Task: estimate the DFT-PBEsol result for a single Na adatom on Rh(110).
Answer: d_min(adatom–Rh) at the lowest-energy adsorption site 3.04 Å, height above the topmost atom of the clean surface at the most stable adsorption site 1.96 Å, Bader charge in the ground-state adsorption site 0.80 e and absolute Hirshfeld spin moment of the adatom at its most stable site 0.00 μ_B